DFT results

We ran DFT (LDA) on Cu3Au-type MnPt3 and found that its density of states within about 0.2 eV of the Fermi level is 0.889 states/eV per atom, its mean Fermi velocity is 3.626 10⁵ m/s, its spin polarisation near the Fermi level is 32.25 % and its largest spin moment on one atom is 3.599 μB. When it is measured, the ordered moment is 3.6 μB (for Mn). We ran DFT (r2SCAN) on marcasite-type OsP2 (space group Pnnm) (-2% uniaxial strain along [100]) (remark: doubtful) and found that its static permittivity is 27.4. When Ge2SSe (space group R-3m) is calculated with DFT (PBE), the density is 4.983 g/cm³, the mean distance to the nearest neighbour is 2.755 Å, the lattice constant a is 3.925 Å, the lattice constant c is 19.21 Å and the mean distance from the Ge site to its 6 nearest neighbours is 2.775 Å. When Ba3Sc2O6 (space group I4/mmm) (cell parameters taken from Ba3In2O6) is calculated with DFT (LDA), the calculated band gap is 1.93 eV. We ran DFT (LDA) on hcp lanthanum metal (space group P6_3/mmc) ((0001)-plane biaxial strain: +1%) and found that its strain normal to the (0001) plane is -1.034 %. When B1-molybdenum mononitride is calculated with BLYP, the density of states within about 0.2 eV of the Fermi level is 0.980 states/eV per atom, the mean Fermi velocity is 5.219 10⁵ m/s and the energy relative to the P63mc structure is 392.8 meV/atom. When CuAlTe2 (space group P3m1) is calculated with SevenNet-0 (machine-learned potential), the energy of formation is -0.33 eV per atom. We ran DFT (PBE) on K2VPO6 (space group Fm-3m) (under 9 GPa) (remark: without LO-TO splitting) and found that its top optical phonon is 812 cm⁻¹.